{"formula": "monoclinic AsIn4NP2", "sg": "Cm", "case": "(010) slab, 10.1 Å slab", "xc": "PBEsol", "E_vac − E_VBM [eV]": 5.07}
{"formula": "orthorhombic LaPSe", "sg": "Pnma", "case": "(110) slab, 10.3 Å slab", "xc": "LDA", "computed direct gap Eg,dir [eV]": 0.474}
{"formula": "orthorhombic AuNbPt", "sg": "Cmcm", "xc": "PET-MAD-S 1.6 (machine-learned potential)", "E_form [eV per atom]": -0.50}
{"formula": "tetragonal CrFeLaP2", "sg": "I-4m2", "xc": "PBEsol", "lattice parameter along the a axis [Å]": 3.770, "lattice constant c [Å]": 11.28}
{"formula": "AuAg4In", "sg": "Cmmm", "xc": "SevenNet-0 (machine-learned potential)", "E_form [eV per atom]": -0.06}
{"formula": "cubic Ga6La2Ni", "sg": "Fm-3m", "case": "(111) slab, 20.4 Å slab", "xc": "r²SCAN", "density of states N(E) averaged over approximately EF ± 0.2 eV [states/eV per atom]": 0.384}
{"formula": "β′-MoO3", "sg": "P21/c", "case": "Ru substituting for Mo (site 2 of 2), 1 in 8", "xc": "r²SCAN", "remark": "doubtful", "maximum spin magnetic moment on a single atom [μB]": 0.857}
{"formula": "MgPt2Al", "sg": "P4/mmm", "case": "(110) surface, 10.2 Å film", "xc": "r²SCAN", "work function φ [eV]": 4.51}
{"formula": "MgTi2Pt2", "sg": "P4/mbm", "case": "(100) surface, 11.3 Å film", "xc": "r²SCAN", "work function φ [eV]": 4.07}
{"formula": "MoCo3Ni4", "sg": "I4/mmm", "xc": "r²SCAN", "lattice parameter along the a axis [Å]": 3.485, "lattice constant c [Å]": 14.72, "density [g/cm³]": 9.424, "mean nearest-neighbour (NN) spacing [Å]": 2.465, "shortest interatomic contact [Å]": 2.465}
{"formula": "monoclinic Cu8Ni3Pt5", "sg": "C2/m", "case": "substitutional Pd impurity at the Pt site (site 1 of 3), sublattice concentration 1/15", "xc": "r²SCAN", "lattice parameter along the a axis [Å]": 8.581, "cell length b [Å]": 2.676, "lattice constant c [Å]": 17.95, "doped-site bond distance d_avg, averaged over the 12 nearest neighbours [Å]": 2.640, "relative change in volume per atom [%]": -0.099}
{"formula": "triclinic Cr3KO8", "sg": "P-1", "xc": "SCAN+rVV10", "maximum spin magnetic moment on a single atom [μB]": 2.693}
{"formula": "cubic HfSb", "sg": "P213", "xc": "LDA", "E_form [eV per atom]": -0.64}
{"formula": "monoclinic Rb2S3Si", "sg": "C2/m", "case": "substitutional Ge impurity at the Si site, sublattice concentration 1/6", "xc": "HSE06", "computed largest spacing between adjacent energy levels near the Fermi level [eV]": 3.696, "computed electronic gap between occupied and empty levels [eV]": 3.696}
{"formula": "tetragonal Ag9Cu", "sg": "P4/mmm", "case": "(101) slab, 11.3 Å slab", "xc": "r²SCAN", "mean nearest-neighbour (NN) spacing [Å]": 2.784, "film thickness (nucleus to nucleus) [Å]": 10.73, "shortest interatomic contact [Å]": 2.612}
{"formula": "orthorhombic Pd2Ta", "sg": "Immm", "xc": "r2SCAN-L", "density of states N(E) averaged over approximately EF ± 0.2 eV [states/eV per atom]": 0.583, "average Fermi velocity [10⁵ m/s]": 5.128}
{"formula": "rhombohedral CoNi", "sg": "R-3m", "case": "(0001) slab, 8.0 Å slab", "xc": "r²SCAN", "net spin moment [μ_B/atom]": 1.31}
{"formula": "orthorhombic CNaNpO5", "sg": "Pmn21", "case": "neutral O monovacancy (site 3 of 4), 32 atoms per supercell", "xc": "PBEsol", "maximum displacement of a host atom from its unrelaxed position [Å]": 0.293}
{"formula": "NiAs-type ScTe", "case": "(11-20) slab, 18.2 Å slab", "xc": "r2SCAN-L", "work function φ [eV]": 3.37}
{"formula": "rhombohedral C3HfMoTa2", "sg": "R3m", "case": "(11-20) slab, 6.2 Å slab", "xc": "r2SCAN+SOC", "remark": "doubtful: it includes the strain energy of another functional's geometry", "surface formation energy [J m-2]": 3.42}
{"formula": "NiAs-type PtSn", "sg": "P63/mmc", "case": "Cr substituting for Sn, 1 in 16", "xc": "r2SCAN+rVV10", "density of states N(E) averaged over approximately EF ± 0.4 eV [states/eV per atom]": 0.369, "spin polarization near EF [%]": 7.46, "total magnetization of the cell [μB]": 4.072, "maximum spin magnetic moment on a single atom [μB]": 3.773}
{"formula": "hexagonal C3SiW4", "sg": "P63/mmc", "case": "substitutional In impurity at the Si site, In doping level: 16.7%", "xc": "PBEsol", "density of states N(E) averaged over approximately EF ± 0.4 eV [states/eV per atom]": 0.532}
{"formula": "orthorhombic AuHfN", "sg": "Pmmn", "xc": "PBEsol", "lowest optical phonon frequency at Γ (imaginary shown as negative) [cm⁻¹]": 52.14}
{"formula": "tetragonal Pd4Si", "sg": "P4/nbm", "case": "(101) slab, 9.1 Å slab", "xc": "HSE06", "computed energy gap [eV]": 0.00}
{"formula": "monoclinic BHO4Zn2", "sg": "P21", "case": "substitutional Cu impurity at the Zn site (site 2 of 2), sublattice concentration 1/8", "xc": "PBEsol", "total magnetization of the cell [μB]": 1, "maximum spin magnetic moment on a single atom [μB]": 0.605}
{"formula": "tetragonal Ca4GeSeTe4", "sg": "I4", "xc": "PET-OMAD-S (machine-learned potential)", "GH [GPa]": 24.52, "aggregate Young's modulus Y (VRH) [GPa]": 61.00, "C11 [GPa]": 92.34, "C12 [GPa]": 19.99, "C13 [GPa]": 11.83, "C33 [GPa]": 86.18}
{"formula": "Nb6CN2", "sg": "P-31m", "xc": "vdW-DF3-opt2", "remark": "doubtful: it includes the strain energy of another functional's geometry", "E_form [eV per atom]": -0.91}
{"formula": "TaVCo10Cu4", "sg": "Cmmm", "xc": "r²SCAN", "remark": "doubtful", "net spin moment [μ_B/atom]": 0.84}
{"formula": "hexagonal Al3IrMg2", "sg": "P63/mmc", "xc": "r²SCAN", "density of states N(E) averaged over approximately EF ± 0.4 eV [states/eV per atom]": 0.373}
{"formula": "trigonal S4Se2Ti3", "sg": "P3m1", "case": "substitutional P impurity at the Se site (site 2 of 2), sublattice concentration 1/8", "xc": "rVV10", "density of states N(E) averaged over approximately EF ± 0.4 eV [states/eV per atom]": 0.301}
{"formula": "tetragonal BrH4Sb", "sg": "P4/nmm", "xc": "r2SCAN+D3(BJ)", "E_form [eV per atom]": 0.04}
{"formula": "monoclinic Pb2Sc", "sg": "P21/m", "xc": "PBEsol", "volume per atom [Å³/atom]": 25.3}